Simulation summary

a free pair of neutral lutetium and lead atoms (lowest electronic state found, relative to the separate atoms) was studied in scalar-relativistic MP2 (remark: not checked against measurements), where its interaction energy (1 Å apart) equals 328.0 eV and its interaction energy (1.1 Å apart) equals 210.2 eV.
Within scalar-relativistic CCSD(T), an isolated pair of neutral Ta and Hg atoms (lowest electronic state found, relative to the separate atoms) (remark: not checked against measurements; lacks spin-orbit coupling, which matters here) is found to have an interaction energy (2.2 Å apart) of 2.080 eV, an interaction energy (2.4 Å apart) of 0.672 eV, an interaction energy (2.6 Å apart) of 0.075 eV and an interaction energy (2.8 Å apart) of -0.139 eV.
Within scalar-relativistic Hartree-Fock, a free pair of neutral osmium and mercury atoms (lowest electronic state found, relative to the separate atoms) (remark: not checked against measurements) is found to have an interaction energy (1 Å apart) of 343.1 eV and an interaction energy (1.1 Å apart) of 217.9 eV.
an isolated pair of neutral Hf and Hg atoms (lowest electronic state found, relative to the separate atoms) was studied in scalar-relativistic PBE0 (remark: not checked against measurements), where its interaction energy (0.45 Å apart) equals 7611.6 eV, its interaction energy (0.5 Å apart) equals 5349.7 eV, its interaction energy (0.6 Å apart) equals 2716.7 eV, its interaction energy (0.7 Å apart) equals 1494.3 eV, its interaction energy (0.8 Å apart) equals 859.8 eV and its interaction energy (0.9 Å apart) equals 511.6 eV.
Within scalar-relativistic PBE0, an isolated pair of neutral Lu atoms (lowest electronic state found, relative to the separate atoms) (remark: not checked against measurements) is found to have an interaction energy (2.6 Å apart) of -0.943 eV.